[mBJ] monoclinic PbCs2GeO4 (space group No. 5): theoretical band gap = 3.6 eV